| Compound | Symmetry | System | Method | Remark | Work function [eV] | observed |
|---|---|---|---|---|---|---|
| Fe₄ZnGa intermetallic | C2/m, no. 12 | (100) face, t_film = 10.5 Å | r²SCAN | - | 3.71 | - |
| VIr5 | Cmmm | (100) surface, 5.7 Å film | r²SCAN | - | 5.16 | - |
| SrLa₂Cu₆ intermetallic | P6/mmm, no. 191 | (10-10) face, t_film = 6.4 Å | AM05 | - | 2.86 | - |
| Mo₂CoB₂ (molybdenum cobalt boride) | - | thin (100)-oriented layer, thickness ≈ 11 Å, Rh substituted for the outermost Co | r²SCAN | - | 4.47 | - |
| Ca₄PdIn intermetallic | C2/c, no. 15 | (110) face, t_film = 14.5 Å | vdW-DF2 | - | 2.58 | - |
| Zr₄ZnIn intermetallic | C2/m, no. 12 | (110) face, t_film = 7.2 Å | PBEsol | - | 3.99 | - |
| Sc₄Co intermetallic | I4/m, no. 87 | (101) face, t_film = 8.9 Å | LDA | - | 3.10 | - |
| Fe2Ni5 | R-3m | (11-20) surface, 4.9 Å film | PBEsol | - | 4.47 | - |
| ScMnSi (scandium manganese silicide) | P4/nmm, no. 129 | (100) face, t_film = 7.5 Å | r²SCAN | doubtful | 3.77 | - |
| GePtRu₃Si₃ | - | thin (110)-oriented layer, thickness ≈ 11 Å, Pb substituted for the outermost Si | r²SCAN | - | 3.93 | - |
| Nb₂RhCo intermetallic | P4/mmm, no. 123 | (110) face, t_film = 5.9 Å | r²SCAN+rVV10 | - | 4.34 | - |
| TiPdNiSn intermetallic | F-43m, no. 216 | (110) face, t_film = 6.6 Å | r²SCAN | - | 4.48 | - |
| CaMg₄Au₂ intermetallic | P4₂/mnm, no. 136 | (001) face, t_film = 11.1 Å | HSE06 | - | 3.66 | - |
| Ca₂Pt₂In intermetallic | C2/c, no. 15 | (100) face, t_film = 4.8 Å | BEEF-vdW | - | 3.30 | - |
| awaruite (FeNi₃) | - | (311) face, t_film = 4.2 Å | PBEsol+SOC | - | 4.81 | - |
| NiAu₄Cu₅ intermetallic | P4/mmm, no. 123 | (110) face, t_film = 6.2 Å | r²SCAN+rVV10 | - | 5.02 | - |
| Zr₄Zn₃Al intermetallic | P4/mmm, no. 123 | (110) face, t_film = 6.5 Å | optPBE-vdW | - | 3.96 | - |
| PdCuAl₂ intermetallic | Fm-3m, no. 225 | (110) face, t_film = 12.7 Å | mTASK | - | 4.48 | - |
| La₂RhPtP₂ (lanthanum rhodium platinum phosphide) | P-6m2, no. 187 | (11-20) face, t_film = 4.1 Å | PBEsol | - | 3.84 | - |
| Ti₅Pd intermetallic | P4/mmm, no. 123 | (110) face, t_film = 8.2 Å | r²SCAN+rVV10 | - | 3.95 | - |
| ScAu₂Si (scandium gold silicide) | Cmcm, no. 63 | (001) face, t_film = 13.9 Å | r²SCAN | - | 4.78 | - |
| Hf₅NbRu₆ intermetallic | Immm, no. 71 | (001) face, t_film = 13.6 Å | BEEF-vdW | - | 4.41 | - |
| Au(0001) slab | R-3m, no. 166 | t_film = 21.4 Å | optPBE-vdW | doubtful | 5.40 | Au (Fm-3m): work function = 5.32 eV |
| SrAgGe₃ (strontium silver germanide) | I4mm, no. 107 | (100) face, t_film = 9.1 Å | MS-B86bl | - | 3.55 | - |
| CaCu4Zn2 | I4/mmm | (101) surface, 7.8 Å film | WC | - | 4.09 | - |
| AgAl5 | P-3m1 | (10-10) surface, 5.0 Å film | PBEsol | - | 4.20 | - |
| LaIrSn₃ intermetallic | I4mm, no. 107 | (100) face, t_film = 11.9 Å | optPBE-vdW | - | 4.10 | - |
| Ba2Fe2OSe2F2 | I4/mmm | (100) surface, 8.2 Å film | r²SCAN | - | 3.13 | - |
| TaNbC₂ (tantalum niobium carbide) | P4/nmm, no. 129 | (100) face, t_film = 7.9 Å | HSE06 | - | 3.86 | - |
| SrMg₂Ag₄ intermetallic | I4/mmm, no. 139 | (100) face, t_film = 7.2 Å | r²SCAN | - | 3.89 | - |
| MgNi₂Si₂ (magnesium nickel silicide) | I4/mmm, no. 139 | (100) face, t_film = 5.7 Å | HSE12s | doubtful | 4.47 | - |
| Hf₃RhAu₂Al₃ intermetallic | P-62m, no. 189 | (10-10) face, t_film = 11.5 Å | PBEsol | - | 3.80 | - |